Relaxed structures from a DFT study of Mg on Hf's site next to Si on Hf's site in HfO2 (P21/c)

They can include metastable forms and reference structures, such as a clean host or a free molecule. Learned potentials proposed many of the starting structures, and made any amorphous part.

A periodic cell (Hf46MgO96Si, charge -2), relaxed in HSE06:
144
Lattice="-4.2463 10.3485 -5.2284 4.2463 10.3485 5.2284 11.134 -5.1742 -5.2284" pbc="T T T"
Si 8.187 7.114 -8.493
O 6.561 6.743 -8.324
O 6.663 4 -7.758
O 6.589 9.252 -7.652
O 8.535 1.681 -7.066
O 3.479 6.826 -7.094
O 8.633 6.704 -6.976
Hf 5.156 2.865 -6.776
Hf 5.205 7.99 -6.775
Hf -0.034 7.992 -6.745
Hf 7.347 0.214 -6.299
Hf 2.231 5.41 -6.326
Hf 2.236 10.543 -6.306
Hf 7.331 10.594 -6.32
Mg 7.415 5.232 -6.139
O 8.968 -0.955 -5.993
O 3.897 4.273 -6.01
O 3.931 9.418 -5.994
O -1.213 9.486 -5.979
O 9.047 9.454 -6.011
O 9.1 4.194 -5.93
O 10.785 -4.012 -5.623
O 0.64 6.509 -5.354
O 5.775 6.497 -5.396
O 5.765 1.307 -5.349
O 10.904 1.359 -5.34
O 10.921 6.509 -5.315
O 0.638 11.662 -5.338
O 5.772 11.676 -5.345
O 10.882 11.678 -5.344
O 6.215 3.786 -5.089
O 1.106 9.011 -5.09
O 6.266 9.02 -5.087
O 2.967 6.064 -4.452
O 8.109 0.892 -4.439
O 2.961 11.216 -4.423
O 8.102 11.251 -4.42
O 8.117 6.054 -4.341
O -2.274 11.237 -4.349
Hf 4.72 4.973 -4.186
Hf 9.904 15.396 -4.173
Hf 9.846 -0.265 -4.138
Hf 9.771 4.945 -4.136
Hf -0.448 10.109 -4.119
Hf 4.695 10.114 -4.133
Hf 9.793 10.141 -4.122
Hf 6.906 2.354 -3.709
Hf 12.023 2.386 -3.706
Hf 1.779 7.522 -3.682
Hf 6.916 7.503 -3.738
Hf 12.034 7.541 -3.677
Hf 1.767 12.697 -3.705
Hf 6.943 12.753 -3.696
Hf 12.01 12.754 -3.683
O 8.584 -1.677 -3.382
O 3.501 3.491 -3.4
O 8.592 3.471 -3.359
O -1.64 8.649 -3.393
O 3.479 8.639 -3.394
O 8.607 8.651 -3.399
O -1.888 13.605 -3.371
O 3.458 13.828 -3.411
O 8.609 13.887 -3.406
O 5.338 11.625 -2.75
O 5.334 1.25 -2.727
O 10.455 1.334 -2.746
O 0.205 6.4 -2.74
O 5.329 6.433 -2.735
O 10.454 6.447 -2.71
O 0.198 11.59 -2.724
O 10.453 11.631 -2.734
O 5.335 16.796 -2.722
O 0.699 3.904 -2.554
O 5.795 -1.262 -2.477
O 5.811 3.921 -2.479
O 10.938 3.933 -2.492
O 0.678 9.087 -2.499
O 5.791 9.104 -2.496
O 10.915 9.106 -2.495
O 0.543 14.241 -2.513
O 5.789 14.285 -2.51
O 2.536 1.702 -1.831
O 7.65 1.686 -1.799
O 12.789 1.706 -1.827
O 2.515 6.87 -1.803
O 7.619 6.899 -1.781
O 12.771 6.866 -1.846
O 2.508 12.064 -1.824
O 7.664 12.072 -1.828
O 2.503 17.234 -1.815
Hf -0.872 2.805 -1.513
Hf 4.238 2.799 -1.538
Hf 9.363 2.801 -1.526
Hf -0.902 7.984 -1.499
Hf 4.231 7.959 -1.531
Hf 9.354 7.966 -1.526
Hf 4.232 13.154 -1.545
Hf -0.898 13.126 -1.448
Hf 1.3 0.243 -1.136
Hf 1.281 5.335 -1.08
Hf 6.451 5.387 -1.08
Hf 11.604 5.394 -1.079
Hf 1.337 10.55 -1.074
Hf 6.479 10.578 -1.117
Hf 1.306 15.746 -1.081
O 13.276 4.248 -0.766
O 3.023 4.258 -0.763
O 8.158 4.293 -0.775
O 3.062 9.477 -0.811
O 8.171 9.467 -0.795
O 3.014 14.636 -0.811
O 4.908 11.677 -0.166
O 4.844 6.457 -0.094
O 10.021 6.491 -0.104
O 0.161 3.906 -0.011
O 5.336 3.826 0.137
O 10.48 3.848 0.117
O 0.314 9.037 0.129
O 5.367 8.991 0.109
O 10.468 9.001 0.127
O 0.239 14.2 0.13
O 5.346 14.196 0.083
O 0.259 19.351 0.094
O 2.049 6.007 0.829
O 7.198 6.059 0.806
O 12.38 6.092 0.776
O 2.11 11.249 0.782
O 7.214 11.231 0.777
O 2.071 16.428 0.772
Hf 3.711 4.903 1.091
Hf 8.921 4.966 1.087
Hf 3.811 10.137 1.066
Hf 8.92 10.133 1.08
Hf 3.78 15.309 1.071
Hf 6 7.53 1.528
Hf 11.175 7.545 1.534
Hf 6.043 12.743 1.491
O 2.626 8.645 1.815
O 7.712 8.652 1.836
O 2.594 13.844 1.828
O 4.504 11.62 2.396
O 4.44 6.405 2.494
O 4.923 9.099 2.722
Hf 3.345 7.987 3.708

A periodic cell (Hf46MgO96Si, charge -2), relaxed in DD-r2SCAN (22% exact exchange):
144
Lattice="-4.2408 10.328 -5.2028 4.2408 10.328 5.2028 11.0645 -5.164 -5.2028" pbc="T T T"
Si 8.115 7.108 -8.447
O 6.494 6.734 -8.274
O 6.615 3.997 -7.72
O 6.553 9.231 -7.624
O 8.461 1.699 -7.014
O 3.434 6.828 -7.046
O 8.55 6.714 -6.927
Hf 5.171 7.966 -6.75
Hf 5.115 2.855 -6.739
Hf -0.052 7.973 -6.712
Hf 7.292 0.212 -6.268
Hf 2.201 5.397 -6.295
Hf 2.208 10.517 -6.274
Hf 7.278 10.569 -6.29
Mg 7.361 5.221 -6.107
O 8.926 -0.93 -5.984
O 3.873 4.279 -5.994
O 3.908 9.413 -5.981
O -1.215 9.484 -5.962
O 9.001 9.453 -5.996
O 9.052 4.211 -5.919
O 10.714 -4.001 -5.584
O 5.731 6.482 -5.369
O 5.715 1.307 -5.317
O 10.829 1.355 -5.31
O 0.617 6.499 -5.322
O 10.846 6.497 -5.283
O 0.614 11.642 -5.305
O 5.723 11.654 -5.314
O 10.808 11.657 -5.312
O 6.179 3.777 -5.069
O 1.091 8.993 -5.07
O 6.229 8.998 -5.071
O 8.045 0.873 -4.402
O 2.93 6.036 -4.415
O 2.922 11.174 -4.384
O 8.037 11.208 -4.38
O 8.048 6.019 -4.298
O -2.286 11.207 -4.311
Hf 4.69 4.965 -4.166
Hf 9.792 -0.26 -4.118
Hf 9.714 4.938 -4.115
Hf -0.458 10.095 -4.099
Hf 4.662 10.095 -4.115
Hf 9.736 10.124 -4.1
Hf 9.843 15.367 -4.148
Hf 6.862 2.353 -3.69
Hf 11.953 2.384 -3.687
Hf 1.759 7.511 -3.665
Hf 6.87 7.492 -3.72
Hf 11.965 7.529 -3.658
Hf 1.747 12.675 -3.686
Hf 6.896 12.729 -3.678
Hf 11.94 12.733 -3.664
O 8.545 -1.686 -3.382
O 8.556 3.444 -3.359
O 3.488 3.468 -3.397
O -1.63 8.617 -3.392
O 3.465 8.604 -3.391
O 8.57 8.613 -3.399
O -1.881 13.571 -3.364
O 3.447 13.78 -3.411
O 8.572 13.84 -3.405
O 5.295 1.245 -2.708
O 10.391 1.326 -2.726
O 0.19 6.388 -2.722
O 5.29 6.418 -2.717
O 10.391 6.43 -2.691
O 0.18 11.567 -2.704
O 5.298 11.598 -2.732
O 10.39 11.606 -2.715
O 5.295 16.761 -2.703
O 5.766 -1.259 -2.47
O 0.696 3.901 -2.544
O 5.782 3.915 -2.471
O 10.885 3.925 -2.484
O 0.675 9.072 -2.491
O 5.765 9.085 -2.491
O 10.863 9.089 -2.487
O 0.543 14.211 -2.504
O 5.761 14.258 -2.501
O 2.509 1.714 -1.809
O 7.595 1.702 -1.771
O 12.711 1.719 -1.802
O 2.485 6.873 -1.778
O 7.562 6.905 -1.754
O 12.693 6.87 -1.82
O 2.477 12.06 -1.797
O 7.61 12.065 -1.803
O 2.472 17.219 -1.79
Hf -0.867 2.796 -1.505
Hf 4.216 2.79 -1.529
Hf 9.315 2.792 -1.516
Hf 4.209 7.94 -1.522
Hf 9.306 7.946 -1.517
Hf -0.9 7.967 -1.491
Hf 4.21 13.125 -1.537
Hf -0.894 13.097 -1.439
Hf 1.291 0.243 -1.129
Hf 1.273 5.323 -1.074
Hf 6.415 5.373 -1.074
Hf 11.544 5.38 -1.074
Hf 1.327 10.526 -1.069
Hf 6.443 10.553 -1.112
Hf 1.296 15.711 -1.076
O 3.018 4.265 -0.772
O 8.131 4.305 -0.788
O 13.22 4.254 -0.776
O 3.059 9.476 -0.823
O 8.144 9.467 -0.808
O 3.012 14.627 -0.825
O 4.878 11.656 -0.159
O 4.815 6.447 -0.089
O 9.966 6.481 -0.097
O 0.171 3.889 -0.007
O 5.317 3.817 0.132
O 10.436 3.839 0.113
O 0.318 9.014 0.124
O 5.349 8.973 0.102
O 10.426 8.983 0.122
O 0.246 14.169 0.125
O 5.327 14.167 0.08
O 0.265 19.313 0.09
O 2.029 5.979 0.842
O 7.153 6.028 0.82
O 12.311 6.063 0.788
O 2.09 11.207 0.795
O 7.169 11.191 0.789
O 2.052 16.379 0.784
Hf 3.695 4.893 1.09
Hf 8.883 4.959 1.083
Hf 3.798 10.121 1.061
Hf 8.882 10.116 1.076
Hf 3.767 15.283 1.067
Hf 5.974 7.518 1.52
Hf 11.123 7.534 1.527
Hf 6.018 12.72 1.483
O 2.632 8.609 1.789
O 7.692 8.618 1.811
O 2.601 13.798 1.801
O 4.483 11.598 2.391
O 4.419 6.389 2.487
O 4.914 9.085 2.704
Hf 3.343 7.968 3.69
